At the PBEsol ΔSCF on HSE06 geometries level, an O atom (bonded to 4 Ga at 1.91 to 2.08 Å; 0.2 Å from the defect's centre; 1.4 Å into the GaN from the interface at the Ga face (0001) of GaN) at an N vacancy (charge +3; 1.3 Å into the GaN from the interface at the Ga face (0001) of GaN) in a stack of SiO2 on the polar faces of GaN (remark: atoms' shifts narrowly missed their lab check; one small model of the interface; includes a wider rearrangement of the stack; atoms move off their sites; not converged with the cell's size) shows a ΔBE (O 1s, same atom, with defect minus without) of 2.67 eV and an initial-state contribution to the O 1s core-level shift relative to the same atom without the defect of 3.82 eV.
According to r2SCAN ΔSCF on HSE06 geometries, an O atom (bonded to 3 Hf at 2.01 to 2.04 Å; 2.2 Å from the defect's centre; 1.3 Å into the amorphous HfO2 from the SiO2/HfO2 interface nearest the channel's upper face) at an O vacancy (charge 0; 0.6 Å into the amorphous SiO2 from the SiO2/HfO2 interface nearest the channel's upper face) in a stack of HfO2/SiO2 on Si(110) (remark: atoms' shifts narrowly missed their lab check; one small model of the interface; includes this model's interface dipole) has an O 1s core-level shift (CLS) referenced to the mean binding energy within the a-SiO2 on the channel's upper side in the absence of the defect of -1.42 eV.
At the r2SCAN ΔSCF level, an O atom (of a hydroxyl; neighbours In at 2.23 Å (which has 6 O), In at 2.26 Å (5 O), In at 2.28 Å (5 O); H at 0.984 Å; 0.98 Å from the defect) at interstitial H (charge +1; as a hydroxyl; nearest metals In at 2.4 Å, In at 2.6 Å, Zn at 2.8 Å, In at 2.8 Å and In at 2.8 Å) in amorphous oxide of In and Zn in the atomic ratio 5:1 (remark: a learned potential made the glass; without the cell's charged background, about 0.2 eV higher per unit of positive charge) shows a core-electron binding energy shift ΔCEBE of O 1s from the O mean in the defect-free film of 1.95 eV.
According to PBEsol ΔSCF on HSE06 geometries, an O atom (bonded to 2 Si at 1.60 to 1.64 Å with an angle of 150°; 3.0 Å from the defect's centre; 4.2 Å into the amorphous SiO2 from the interface) at interstitial H (charge -1; 4.5 Å into the amorphous SiO2 from the interface) in a stack of Si0.75Ge0.25(001)/SiO2 heterostructure with the Si0.75Ge0.25 epitaxially strained to Si (remark: atoms' shifts narrowly missed their lab check; one small model of the interface; the alloy is an ordered stand-in) has an O 1s XPS peak shift toward higher binding energy from the average position inside the amorphous SiO2 before the defect is introduced of -1.04 eV, an O 1s ΔBE (initial-state part, ref. mean BE inside a-SiO2 without the defect) of -0.83 eV and a final-state relaxation component of the oxygen 1s photoemission shift from the average line inside the amorphous SiO2 before the defect is introduced of -0.21 eV.